Computed values

Calculations on interstitial nitrogen (N_i) in silicon (Si) (net spin 1 μB at charge 0 and 0 μB at charge -1, in a metastable form at charge -1) with HISS (remark: such barriers missed their lab check, and real ones can be far lower) yield a classical electron-capture energy barrier from the crossing of the configuration-coordinate curves, initial charge 0 of 0.03 eV, a nonradiative electron capture barrier in the Marcus approximation, charge state 0 before capture of 0.03 eV and a Marcus-theory energy barrier to hole capture, initial charge -1 of 1.43 eV.